First-principles data

Compound; Symmetry; Case; Functional; Remark; Result
Zr5O2N; C2/c; S interstitial (S_i); DFT-r2SCAN; with the framework broken; single-atom sulfur binding energy in the host 1.74 eV
Co-Ni compound Co14Ni; P42/mnm; S interstitial (S_i); DFT-r2SCAN; -; "single-atom sulfur binding energy in the host -1.29 eV; ΔV_rel(S_i) 16.0 Å^3; M_tot(host cell + one S atom) − M_tot(host cell) -0.57 Bohr magnetons"
Ti4Ga2AlGe5 (titanium gallium aluminum germanide); I-4m2; S interstitial (S_i); DFT-r2SCAN; -; "single-atom sulfur binding energy in the host -1.27 eV; ΔV_rel(S_i) 24.1 Å^3; M_tot(host cell + one S atom) − M_tot(host cell) 0.00 Bohr magnetons"
Hf5Si3N; P63/mcm; S interstitial (S_i); DFT-r2SCAN; with one N atom pushed out of its site, with the framework broken; single-atom sulfur binding energy in the host -0.88 eV
Re2RhPt8; C2/m; interstitial S; DFT-r2SCAN; -; "single-atom sulfur binding energy in the host -2.29 eV; ΔV_rel(S_i) 19.7 Å^3; M_tot(host cell + one S atom) − M_tot(host cell) 0.00 Bohr magnetons"
Hf3ZrN (hafnium zirconium nitride); Cm; S interstitial (S_i); DFT-r2SCAN; -; "single-atom sulfur binding energy in the host 2.69 eV; ΔV_rel(S_i) 14.4 Å^3; M_tot(host cell + one S atom) − M_tot(host cell) 0.00 Bohr magnetons"
Ti4Ge3Si; P21/m; S interstitial (S_i); DFT-r2SCAN; -; "single-atom sulfur binding energy in the host -2.36 eV; ΔV_rel(S_i) 19.0 Å^3; M_tot(host cell + one S atom) − M_tot(host cell) 0.00 Bohr magnetons"
Ti8GeSi7; P-1; S interstitial (S_i); DFT-r2SCAN; -; "single-atom sulfur binding energy in the host -2.65 eV; ΔV_rel(S_i) 18.5 Å^3; M_tot(host cell + one S atom) − M_tot(host cell) 0.00 Bohr magnetons"
InSnSb; P3m1; interstitial S; r2SCAN+rVV10; sensitive to the k-mesh; single-atom sulfur binding energy in the host 0.05 eV